Calculated properties

Calculations on PbBi (110) (P4/mmm) (t_film = 15.0 Å) with PET-OMat-S (machine-learned potential) yield a surface energy per unit area of 0.28 J/m^2.